| compound | system | theory | remark | result |
|---|---|---|---|---|
| a-SiO2 with a surface OH coverage of 4.1 per nm² | reaction [C4H9O3P]H* + HfI4 → [C4H9O3P]HfI3* + HI at a full inhibitor layer of butylphosphonic acid (bound by BuPO3H2 + OH* → PC4H10O3* + H2O; 3.4 per nm²), less one molecule per cell,, 1.45 nm² cell, gas at 10 Pa | transition-state theory on rev-vdW-DF2//r2SCAN+rVV10 | not checked against measurements; from a constrained structure, not a true saddle; one patch of a glass that a learned potential made; the products lie above the transition state; the slab has a lower form; with estimated vibrations | Arrhenius activation energy of the surface reaction starting from the adsorbed state at 250 °C 0.43 eV; log10 of the forward rate constant from the adsorbed state (s⁻¹) at 250 °C 9.0; log10 of the reaction probability at 250 °C 0.0 |
| a-Al2O3 with a surface OH coverage of 7.2 per nm² | reaction MoCl5 → MoCl4* + Cl* at a full inhibitor layer of iodoethane (bound by EtI + H* → C2H5* + HI; 4.5 per nm²), less one molecule per cell,, 1.11 nm² cell, gas at 10 Pa | transition-state theory on r2SCAN+rVV10 | not checked against measurements; a higher saddle may lie on the way; an unconfirmed saddle; one patch of a glass that a learned potential made; the slab has a lower form; with estimated vibrations | Arrhenius activation energy of the surface reaction starting from the adsorbed state at 400 °C 0.40 eV; log10 of the prefactor of the reaction from the adsorbed state in s⁻¹ at 400 °C 12.0; log10 of the forward rate constant from the adsorbed state (s⁻¹) at 400 °C 9.1; log10 of forward reaction events per site per second at 400 °C, disregarding the reverse reaction 0.9 |
| clean (110) surface of molybdenum | reaction MoO2(acac)2 → C10H13MoO6* + H* (by C-H scission; MoO2(acac)2 = bis(acetylacetonato)dioxomolybdenum) at a full inhibitor layer of (dimethylamino)trimethylsilane (bound by SiMe3(NMe2) → SiC5H14N* + ½ H2; 2.0 per nm²), less one molecule per cell,, 1.54 nm² cell, gas at 10 Pa | transition-state theory on rev-vdW-DF2//r2SCAN+rVV10 | not checked against measurements; its electronic state is in doubt; with estimated vibrations | Arrhenius activation energy of the surface reaction starting from the adsorbed state at 250 °C 0.18 eV; log10 of the forward rate constant from the adsorbed state (s⁻¹) at 250 °C 11.4; log10 of the reverse rate constant in s⁻¹ at 250 °C 7.2; log10 of the reaction probability at 250 °C 0.0 |
| TiN (100), bare | reaction Mo(PhEt)2 → C16H19Mo* + H* (by C-H scission, on the surface's metal atoms; Mo(PhEt)2 = bis(ethylbenzene)molybdenum) at a full inhibitor layer of bis(dimethylamino)dimethylsilane (bound by SiMe2(NMe2)2 → SiC4H12N* + C2H6N*; 1.1 per nm²), 1.78 nm² cell, gas at 10 Pa | transition-state theory on r2SCAN+rVV10 | not checked against measurements; with estimated vibrations | Arrhenius activation energy of the surface reaction starting from the adsorbed state at 250 °C 1.71 eV; log10 of the prefactor of the reaction from the adsorbed state in s⁻¹ at 250 °C 12.8; log10 of the forward rate constant from the adsorbed state (s⁻¹) at 250 °C -3.6; log10 of the reverse rate constant in s⁻¹ at 250 °C 11.7 |